formula & space group & theory & theoretical bandgap energy [eV] & experiment \\
\hline
SrMg$_2$Sb$_2$ & #12 & DFT-LDA & 0.84 & - \\
rock-salt PbSe & Fm-3m & GGA-PBEsol & 0.17 & band gap = 0.28 eV (cubic) \\